crystal; case; theory; remark; ¹⁷O C_Q [MHz]
low-density amorphous InGaZnO₄ (5.53 g/cm³); "O atom (bonded to 1 In and 3 Zn; 3.70 Å from the defect) at an O vacancy holding one H (charge -1; as H on metal; the missing O was bonded to 2 In and 1 Ga; nearest metals In at 1.9 Å, Ga at 1.9 Å, In at 2.1 Å, Zn at 3.9 Å and Zn at 3.9 Å)"; LAK on r²SCAN geometries; "such values missed their lab check; a learned potential made the glass; metals trap two of the electrons, and in HSE06 such forms are almost never as stable as charge +1"; 2.03